Computed values

potassium uranate (I4/mmm, tetragonal), (100) biaxial strain, ε∥ = +3%, ε⊥ = 0 by AK13 -> theoretical band gap 1.99 eV
LaAlS3 (R-3c, rhombohedral), uniaxially strained by +3% along [1-100], zero transverse strain by r2SCAN meta-GGA -> energy relative to the unstrained cell 7.005 meV/atom, uniaxial stress, positive in tension 3.605 GPa
MgZrTe2 (P63/mmc, hexagonal), external pressure of 1 GPa by r²SCANh -> theoretical band gap 0.68 eV
In3Al2PSb4 (C2, monoclinic) by SCAN -> theoretical smallest direct gap 0.636 eV
Pb5SnZnSe7 (R3m), at 3 GPa by r2SCAN meta-GGA -> lattice constant a 4.193 Å, lattice constant c 72.23 Å, density 8.032 g/cm³, mean distance to the nearest neighbour 2.947 Å, shortest distance from Se to its first shell of neighbours 2.738 Å, longest distance from Se to its first shell of neighbours 3.049 Å
β-lead(II) oxide (Pbcm, orthorhombic), external pressure of 1 GPa by r²SCAN+rVV10 (remark: doubtful) -> hole mass (harmonic mean over directions) 2.062 m_e
Ir4P4Se3S (R3, rhombohedral) by r2SCAN meta-GGA -> volume 16.2 Å³ per atom
PtP (R-3m), -3% biaxial strain in the (0001) plane by TASK -> density of states within about 0.2 eV of the Fermi level 0.455 states/eV per atom, mean Fermi velocity 6.828 10⁵ m/s
TaZn7 (Fm-3m, cubic), uniaxial strain ∥ [111]: -1.5% by GGA-PBEsol -> theoretical band gap 0.00 eV
ZnAl4As4Te (R3m, rhombohedral), fixed ZnAl4As4Se cell by HSE06 hybrid DFT -> elastic constant C33 152.2 GPa, elastic constant C44 34.47 GPa, Poisson's ratio (Hill average) 0.294, longitudinal speed of sound in a polycrystal 5.595 km/s, transverse speed of sound in a polycrystal 3.023 km/s, elastic Debye temperature 353.3 K
Sr2SOCl2 (C2, monoclinic) by r²SCAN+D3(BJ) -> formation energy -2.44 eV per atom
IrCo2PdGa4 (R-3m, rhombohedral) by DFT-LDA -> net magnetic moment 0.17 μB per atom
potassium hexafluoroantimonate (Fm-3m, cubic) by GGA-PBEsol -> volume 23.2 Å³ per atom
WMo2NbSe8 (P3m1, trigonal) by rVV10 -> density of states within about 0.4 eV of the Fermi level 0.255 states/eV per atom, shear modulus (Hill average) 28.64 GPa, Young's modulus (Hill average) 72.03 GPa, elastic constant C11 155.5 GPa, elastic constant C12 43.03 GPa, elastic constant C13 14.01 GPa
RuCo2AlC (P4/mmm, tetragonal) by GGA-PBEsol -> formation energy -0.25 eV per atom
Ti2TaAl (P4/mmm, tetragonal) by WC -> density of states within about 0.2 eV of the Fermi level 1.038 states/eV per atom, mean Fermi velocity 3.374 10⁵ m/s